1. Ti2N2FBr, neutral V_{N} (site 2 of 2) in a sheet, 24-atom cell, from the pure elements: SevenNet-0 (machine-learned potential) formation energy 2.4 eV
2. rocksalt lanthanum arsenide, neutral V_{As}, 32-atom cell, La-rich: DFT (PBE) formation energy 0.0 eV